Task: estimate the band alignment in G0W0 (on r²SCAN's bands) result for the (0001) surface of PbO2 in P-3m1.
Answer: ionisation energy by G0W0 at the most stable face 8.79 eV and electron affinity by G0W0 7.51 eV

Q: What does r2SCAN meta-GGA give for Cu₂BeSnS₄ in I4̄2m?
A: The electronic permittivity by r2SCAN is 8.95.

Task: estimate the r2SCAN meta-GGA result for Zn₂₃N₁₆ in P1.
Answer: net magnetic moment 0.00 μB/atom

Task: estimate the r2SCAN meta-GGA result for the (011) surface of LiRh2O4 in Pmn21.
Answer: surface energy 1.19 J/m2